crystal, symmetry, system, method, density of states N(E) averaged over approximately EF ± 0.2 eV [states/eV per atom], spin polarization around the Fermi energy [%], largest local spin magnetic moment μ_spin [μB], E(ε) − E(0) [meV atom⁻¹], average in-plane stress (tensile positive) [GPa]
Fe5Co3, Im-3m, -1.5% biaxial strain in the (111) plane, DFT (PBEsol), 0.520, -35.32, 2.635, 7.677, -7.326